DFT results

Crystal & Case & Theory & Remark & Result \\
\hline
underdense amorphous InGaZnO$_4$ of density 5.53 g/cm³ & O atom (neighbours Ga at 1.87 Å (which has 4 O), Ga at 1.91 Å (4 O), Ga at 2.01 Å (4 O); 2.73 Å from the defect) at an O vacancy with one H 2.6 Å away (charge 0; as H on metal; the missing O was bonded to 1 Ga and 3 Zn; the metals nearest to the vacant site are Ga at 2.0 Å, Zn at 2.3 Å, Zn at 2.6 Å, Zn at 2.8 Å and Zn at 3.3 Å) & DFT-r2SCAN & a learned potential made the glass; the structure isn't a minimum in HSE06; it may ionize in a larger cell; this form is never the stable one in HSE06 & local s spin magnetization inside the PAW sphere 0.009 electrons; atomic p spin population (PAW sphere) 0.029 electrons \\
amorphous In-Ga-Zn-O (In:Ga:Zn = 3:2:1) & Ga atom (neighbours O at 1.81, 1.82 and 1.85 Å; nearest metal Zn at 2.99 Å; 1.72 Å from the defect) at an O vacancy with one H 3.3 Å away (charge 0; as H on metal; the missing O was bonded to 1 Ga and 3 Zn; the metals nearest to the vacant site are Ga at 1.7 Å, In at 1.9 Å, Zn at 2.2 Å, Ga at 3.3 Å and In at 3.8 Å) & HSE06 on r²SCAN geometries & a learned potential made the glass; this form is never the stable one in HSE06 & local s spin magnetization inside the PAW sphere 0.043 electrons; atomic p spin population (PAW sphere) 0.069 electrons; local d spin magnetization in the PAW sphere 0.013 electrons \\